First-principles data

| Formula | Case | Theory | Remark | Result |
|---|---|---|---|---|
| unsupported (111) thin film of brookite-phase TiO₂ with 4 cation layers | Miller indices referred to a 9.2 × 5.4 × 5.1 Å cell, 7 H₂O adsorbed per 74 Å² surface cell on each side | LDA on r2SCAN+rVV10 geometries | not checked against measurements; these methods wrongly put other TiO2 phases below rutile | 0 K formation energy E_f relative to bulk rutile (P42/mnm) and H₂O(g) -283.8 meV per cation; E_rel of the parent bulk (ref. bulk rutile, P42/mnm) -31.7 meV per cation |
| germanium (Ge) | Sb_Ge–P_Ge center, minimum-energy configuration at every charge state | r2SCAN meta-GGA | the pair may not be bound | diagonal component of the isotropic elastic dipole tensor, P11 = P22 = P33 (charge state +2, EF at VBM, positive for lattice expansion) 5.3 eV |